Computed values

crystal, symmetry, case, method, remark, result
Ga1 In1 O4 Zn1, P2/m, "substitutional chromium impurity at the gallium site, Ga and Zn ordered in rows, charge +2, spin 1/2, about Cs symmetry, nucleus: Cr with 5 O at 1.63 to 2.15 Å, part of the defect and with the most spin", HSE06, "transition-metal guests' couplings missed their lab check; the orbital term is left out, and may be large", isotropic ⁵³Cr hyperfine coupling constant 25.3 MHz; ⁵³Cr dipolar hyperfine coupling A_dip (A∥ = A_iso + 2A_dip) 27.0 MHz
α-quartz SiO2, -, "pair made of a substitutional carbon impurity at the oxygen site and a substitutional magnesium impurity at the silicon site, charge 0, C1 symmetry, atom: the defect's C, with 1 O and 1 Si as neighbours", r²SCAN, the ground state's spin is unsure, maximum eigenvalue of the atom's 3×3 on-site Hessian block (all other atoms frozen) 50.2 eV/Å²; self-force constant along the middle principal axis with the rest of the lattice frozen 7.76 eV/Å²; smallest eigenvalue of the on-site force-constant matrix with all other atoms held fixed 3.49 eV/Å²